Calculated properties

Crystal	Symmetry	Functional	Result
CaNd6Se8	Fm-3m	r2SCAN	phonon-limited resistivity at 300 K along the most conductive direction (r2SCAN) 31.62 μΩ cm
TiNb2C2	C2/c, No. 15	r2SCAN	phonon-limited resistivity at 300 K along the most conductive direction (r2SCAN) 31.62 μΩ cm; ρ_max/ρ_min over crystal directions in r2SCAN 3.46; phonon contribution to the resistivity at 77 K (Ziman formula, r2SCAN meta-GGA) 7.13 μΩ cm; phonon-limited (1/ρ)(dρ/dT) at T = 300 K from r2SCAN 0.406 % per K; Drude momentum relaxation time at T = 300 K calculated with r²SCAN 6.6 fs; intraband plasma energy at the r2SCAN level 3.66 eV
ScPt2In2	Pmmn, No. 59	r2SCAN	phonon-limited resistivity at 300 K along the most conductive direction (r2SCAN) 19.84 μΩ cm
Sr2Rh2Zn	Immm, No. 71	r2SCAN	phonon-limited resistivity at 300 K along the most conductive direction (r2SCAN) 15.45 μΩ cm; ρ_max/ρ_min over crystal directions in r2SCAN 2.12; phonon contribution to the resistivity at 77 K (Ziman formula, r2SCAN meta-GGA) 4.05 μΩ cm; phonon-limited (1/ρ)(dρ/dT) at T = 300 K from r2SCAN 0.343 % per K; Drude momentum relaxation time at T = 300 K calculated with r²SCAN 18.0 fs; intraband plasma energy at the r2SCAN level 3.77 eV
CaCuAs2	Pnma	r2SCAN	phonon-limited resistivity at 300 K along the most conductive direction (r2SCAN) 43.44 μΩ cm
Hf4AlC2	Cmcm, No. 63	r2SCAN	phonon-limited resistivity at 300 K along the most conductive direction (r2SCAN) 20.33 μΩ cm
Sc4GaS3	I4/mmm, No. 139	r2SCAN	phonon-limited resistivity at 300 K along the most conductive direction (r2SCAN) 23.12 μΩ cm; ρ_max/ρ_min over crystal directions in r2SCAN 1.03; phonon contribution to the resistivity at 77 K (Ziman formula, r2SCAN meta-GGA) 2.33 μΩ cm; phonon-limited (1/ρ)(dρ/dT) at T = 300 K from r2SCAN 0.391 % per K; Drude momentum relaxation time at T = 300 K calculated with r²SCAN 18.1 fs; intraband plasma energy at the r2SCAN level 3.39 eV
LaPtAl4	Cmcm, No. 63	r2SCAN	phonon-limited resistivity at 300 K along the most conductive direction (r2SCAN) 19.12 μΩ cm
Sc4AsTe3	Cmmm	r2SCAN	phonon-limited resistivity at 300 K along the most conductive direction (r2SCAN) 36.95 μΩ cm
AlB2	P6/mmm	r2SCAN	phonon-limited resistivity at 300 K along the most conductive direction (r2SCAN) 3.53 μΩ cm; ρ_max/ρ_min over crystal directions in r2SCAN 1.19; phonon contribution to the resistivity at 77 K (Ziman formula, r2SCAN meta-GGA) 0.11 μΩ cm; phonon-limited (1/ρ)(dρ/dT) at T = 300 K from r2SCAN 0.551 % per K; Drude momentum relaxation time at T = 300 K calculated with r²SCAN 14.6 fs; intraband plasma energy at the r2SCAN level 9.19 eV
Ti2V2C3	C2/m, No. 12	r2SCAN	phonon-limited resistivity at 300 K along the most conductive direction (r2SCAN) 13.84 μΩ cm
Ti2CuGe4	Cmcm, No. 63	r2SCAN	phonon-limited resistivity at 300 K along the most conductive direction (r2SCAN) 26.65 μΩ cm
La3SiTe2	Fddd, No. 70	r2SCAN	phonon-limited resistivity at 300 K along the most conductive direction (r2SCAN) 33.22 μΩ cm
Ir2HfSi	Pnma, No. 62	r2SCAN	phonon-limited resistivity at 300 K along the most conductive direction (r2SCAN) 69.87 μΩ cm; ρ_max/ρ_min over crystal directions in r2SCAN 1.40; phonon contribution to the resistivity at 77 K (Ziman formula, r2SCAN meta-GGA) 15.37 μΩ cm; temperature coefficient of the phonon-limited resistivity at 300 K 0.354 % per K; Drude momentum relaxation time at T = 300 K calculated with r²SCAN 7.4 fs; intraband plasma energy at the r2SCAN level 2.87 eV
AuCu3-type YPd3	-	r2SCAN	phonon-limited resistivity at 300 K along the most conductive direction (r2SCAN) 6.81 μΩ cm
TlY5Te4	I4/m	r2SCAN	phonon-limited resistivity at 300 K along the most conductive direction (r2SCAN) 34.62 μΩ cm
rock salt ZrN	-	r2SCAN	phonon-limited resistivity at 300 K along the most conductive direction (r2SCAN) 14.45 μΩ cm
L10 PdZn	P4/mmm, No. 123	r2SCAN	phonon-limited resistivity at 300 K along the most conductive direction (r2SCAN) 2.70 μΩ cm; ρ_max/ρ_min over crystal directions in r2SCAN 1.85; phonon contribution to the resistivity at 77 K (Ziman formula, r2SCAN meta-GGA) 0.71 μΩ cm; phonon-limited (1/ρ)(dρ/dT) at T = 300 K from r2SCAN 0.352 % per K; Drude momentum relaxation time at T = 300 K calculated with r²SCAN 22.8 fs; intraband plasma energy at the r2SCAN level 7.43 eV
Ca4Cu	C2/m, No. 12	r2SCAN	phonon-limited resistivity at 300 K along the most conductive direction (r2SCAN) 12.54 μΩ cm; ρ_max/ρ_min over crystal directions in r2SCAN 1.40; phonon contribution to the resistivity at 77 K (Ziman formula, r2SCAN meta-GGA) 2.87 μΩ cm; phonon-limited (1/ρ)(dρ/dT) at T = 300 K from r2SCAN 0.348 % per K; Drude momentum relaxation time at T = 300 K calculated with r²SCAN 28.0 fs; intraband plasma energy at the r2SCAN level 3.43 eV
ScNiSi	Pnma, No. 62	r2SCAN	phonon-limited resistivity at 300 K along the most conductive direction (r2SCAN) 20.32 μΩ cm
Fe3Al13	R3c, No. 161	r2SCAN	phonon-limited resistivity at 300 K along the most conductive direction (r2SCAN) 119.74 μΩ cm
Nd2Er3Te6	C2/m, No. 12	r2SCAN	phonon-limited resistivity at 300 K along the most conductive direction (r2SCAN) 33.26 μΩ cm
Sc5Si3	P6_3/mcm, No. 193	r2SCAN	phonon-limited resistivity at 300 K along the most conductive direction (r2SCAN) 88.80 μΩ cm; ρ_max/ρ_min over crystal directions in r2SCAN 1.24; phonon contribution to the resistivity at 77 K (Ziman formula, r2SCAN meta-GGA) 12.67 μΩ cm; phonon-limited (1/ρ)(dρ/dT) at T = 300 K from r2SCAN 0.380 % per K; Drude momentum relaxation time at T = 300 K calculated with r²SCAN 15.2 fs; intraband plasma energy at the r2SCAN level 1.84 eV
NiPdGe	P4/nmm, No. 129	r2SCAN	phonon-limited resistivity at 300 K along the most conductive direction (r2SCAN) 11.38 μΩ cm; ρ_max/ρ_min over crystal directions in r2SCAN 1.07; phonon contribution to the resistivity at 77 K (Ziman formula, r2SCAN meta-GGA) 2.13 μΩ cm; phonon-limited (1/ρ)(dρ/dT) at T = 300 K from r2SCAN 0.354 % per K; Drude momentum relaxation time at T = 300 K calculated with r²SCAN 35.4 fs; intraband plasma energy at the r2SCAN level 3.45 eV
La6TbSe8	Fm-3m, No. 225	r2SCAN	phonon-limited resistivity at 300 K along the most conductive direction (r2SCAN) 35.29 μΩ cm
SrNiIn4	Cmcm, No. 63	r2SCAN	phonon-limited resistivity at 300 K along the most conductive direction (r2SCAN) 11.04 μΩ cm
BaAuZn2Ge	I4mm, No. 107	r2SCAN	phonon-limited resistivity at 300 K along the most conductive direction (r2SCAN) 19.57 μΩ cm
Hf3AlC2 MAX phase	P6_3/mmc, No. 194	r2SCAN	phonon-limited resistivity at 300 K along the most conductive direction (r2SCAN) 14.96 μΩ cm
Zr3ZnN	Cmcm, No. 63	r2SCAN	phonon-limited resistivity at 300 K along the most conductive direction (r2SCAN) 29.35 μΩ cm
Hf6ON2	P-31m, No. 162	r2SCAN	phonon-limited resistivity at 300 K along the most conductive direction (r2SCAN) 108.16 μΩ cm
Ti2InC MAX phase	-	r2SCAN	phonon-limited resistivity at 300 K along the most conductive direction (r2SCAN) 8.65 μΩ cm
Ta3Al2C	P4_132, No. 213	r2SCAN	phonon-limited resistivity at 300 K along the most conductive direction (r2SCAN) 70.29 μΩ cm; ρ_max/ρ_min over crystal directions in r2SCAN 1.00; phonon contribution to the resistivity at 77 K (Ziman formula, r2SCAN meta-GGA) 10.03 μΩ cm; phonon-limited (1/ρ)(dρ/dT) at T = 300 K from r2SCAN 0.384 % per K; Drude momentum relaxation time at T = 300 K calculated with r²SCAN 14.2 fs; intraband plasma energy at the r2SCAN level 2.22 eV